Calculations on Sr8Ir4CoPd3 [R3m] with LDA yield a total magnetic moment per atom of 0.11 Bohr magnetons per atom. With LDA, we obtain for tetragonal NiCo<sub>2</sub>Mo [I-4m2] a total magnetic moment per atom of 0.26 Bohr magnetons per atom. Calculations on triclinic Ta<sub>2</sub>NiBr<sub>12</sub> [P-1] with r2SCAN yield a total magnetic moment per atom of 0.13 Bohr magnetons per atom. With mBJ, we obtain for rhombohedral BiMoF<sub>6</sub> [R-3] a total magnetic moment per atom of 0.38 Bohr magnetons per atom. With MGGAC, we obtain for Mn2Co3Pt4Ni3 [P2/m] a total magnetic moment per atom of 1.42 Bohr magnetons per atom. Calculations on monoclinic CuCaF<sub>6</sub> [C2/m] with r2SCAN yield a total magnetic moment per atom of 0.12 Bohr magnetons per atom. With LDA (VWN), we obtain for cubic Ni<sub>7</sub>Sb [Fm-3m] a total magnetic moment per atom of 0.21 Bohr magnetons per atom. With OFR2, we obtain for tetragonal Al<sub>3</sub>CoPt<sub>2</sub> [P4/mmm] (lattice fixed to that of Rh<sub>2</sub>CoAl<sub>3</sub>) a total magnetic moment per atom of 0.15 Bohr magnetons per atom. Calculations on copper molybdate-III (ε<sub>biax</sub> = +2% in the (001) plane, all other strains zero) with AM05 yield a total magnetic moment per atom of 0.00 Bohr magnetons per atom. Calculations on layered lithium chromium oxide [R-3m] (uniaxial strain ε = +1.6% along [0001]) with PBEsol+U (remark: not the ground state) yield a total magnetic moment per atom of 0.75 Bohr magnetons per atom. Calculations on L12 Co<sub>3</sub>Ti (under biaxial strain of -1.5% in the (110) plane) with WC yield a total magnetic moment per atom of 0.00 Bohr magnetons per atom. With r2SCAN, we obtain for TiMoVO6 [P-31c] (on the lattice of TiMoTaO6) a total magnetic moment per atom of 0.33 Bohr magnetons per atom.